According to r2SCAN, monoclinic BaSrO4 (No. 5) (with the lattice vectors of SrCaO4) (remark: doubtful) has a mean distance to the nearest neighbour of 1.754 Å. According to r2SCAN, orthorhombic InPt2Mg (No. 63) has a lattice constant a of 5.869 Å, a lattice constant b of 9.622 Å, a lattice constant c of 4.708 Å, a density of 13.22 g/cm³ and a mean distance to the nearest neighbour of 2.760 Å. According to PET-MAD-S 1.6 (machine-learned potential), tetragonal Ru4La4Si3Ge (No. 107) (pressurized to 1.5 GPa) has a volume of 21 Å³/atom. At the r2SCAN level, InAlBP3 (P3m1) (on the lattice of InAlBAs3) shows a computed band gap of 0.3 eV. According to PBEsol, Sc2AlSi2 (Immm) has a longitudinal speed of sound in a polycrystal of 7.752 km/s, a transverse speed of sound in a polycrystal of 4.607 km/s and an elastic Debye temperature of 588.7 K. According to PBEsol, trigonal BiSrCsBr6 (No. 149) (ε_biax = +0.8% in the (11-20) plane) has an energy relative to the unstrained cell of 0.155 meV/atom and a mean in-plane stress, positive in tension of 0.072 GPa. At the HSE06 level, cubic Ag3Cu (No. 221) shows a density of states within about 0.2 eV of the Fermi level of 0.209 states/eV per atom. According to r2SCAN, trigonal CuScSSe (No. 156) has a lowest optical phonon at the zone centre (negative if imaginary) of 86.84 cm⁻¹, a mean lattice thermal conductivity at 300 K of 2.827 W/(m K), a lattice thermal conductivity across the c axis at 300 K of 3.111 W/(m K), a lattice thermal conductivity along the c axis at 300 K of 2.260 W/(m K) and a mean lattice thermal conductivity at 300 K with a single isotope of each element of 2.837 W/(m K). At the LMBJ level, cubic Ga4SrBaO8 (No. 216) shows a hole mass (harmonic mean over directions) of 2.696 m_e. At the HSE06 level, rhombohedral CuPtSr2 (No. 160) shows a lowest optical phonon at the zone centre (negative if imaginary) of 76.64 cm⁻¹. At the PBEsol level, rhombohedral In2Sc2S (No. 166) shows a density of states within about 0.2 eV of the Fermi level of 0.642 states/eV per atom. According to AM05, tetragonal ReAuO4 (No. 82) (remark: doubtful: it includes the strain energy of another functional's geometry) has a formation energy of -0.9 eV/atom.